compound; space group; system; method; remark; result
rhombohedral VO₃; R3̄m, no. 166; -; MS-PBEl; doubtful: it includes the strain energy of another functional's geometry; heat of formation -1.6 eV/atom
trigonal GeSiC; P3m1, no. 156; -3% uniaxial strain along [0001]; mBEEF; -; average DOS within approximately ±0.2 eV of the Fermi level 0.160 states/eV per atom
NiAs-type MgSe; -; +2% biaxial strain in the (0001) plane; r2SCAN meta-GGA; -; lattice strain Δd/d_0 of the (0001) planes -0.706 %
monoclinic HgZn₃Te₂S₂; Cm, no. 8; -; WC; -; electron band mass 0.09 m₀
monoclinic In₄Te₃S; Pm, no. 6; -; r2SCAN meta-GGA; doubtful: it relaxed to a cell whose proportions differ from the given one's by over 8%; "hole effective mass (harmonic mean over directions) 0.793 m₀; G_Hill 15.14 GPa; isotropic Young's modulus in the Voigt–Reuss–Hill (VRH) scheme 36.64 GPa; highest Gamma-point phonon wavenumber of the calculated cell 283.7 cm^-1; energy relative to the composition-weighted average of InS and InTe in their Pnnm forms 24.39 meV/atom; VRH Poisson's ratio 0.210"
trigonal TaRuVN₃; P3, no. 143; -; GGA-PBEsol; -; heat of formation -0.6 eV/atom
WMoSe3Te; P3m1; -; vdW-DF2; -; heat of formation -0.4 eV/atom
RbRhS2; R3m; -; GGA-PBEsol; -; "hole effective mass (harmonic mean over directions) 1.238 m₀; G_Hill 36.87 GPa; isotropic Young's modulus in the Voigt–Reuss–Hill (VRH) scheme 94.37 GPa; elastic stiffness constant C11 138.9 GPa; elastic stiffness constant C12 54.35 GPa"